oxygen vacancy with incorporated nitrogen near the interface between amorphous SiO<sub>2</sub> and the amorphous InGaZnO<sub>4</sub> beneath it, 6.3 Å from interface 2 on the amorphous InGaZnO<sub>4</sub> side; HISS (remark: one site in one model; shallow levels aren't counted; includes a wider rearrangement of the stack; a more oxidized form may be more stable; its depth differs with its charge); energetically favored charge state with the Fermi level at the top of the valence band of amorphous InGaZnO<sub>4</sub>: 5 e; stable charge state at the CBM of amorphous InGaZnO<sub>4</sub>: -1 e